Simulation summary

We ran PET-MAD-S 1.6 (machine-learned potential) on O₆SeTe in No. 155 ((2+2) SL) and found that its Voigt–Reuss–Hill shear modulus is 128.9 GPa, its E_Hill is 291.8 GPa, its νH is 0.132, its aggregate compressional wave velocity VP is 7.109 km/s, its transverse elastic wave velocity in the polycrystal is 4.630 km/s and its Debye temperature from elastic constants is 691.4 K.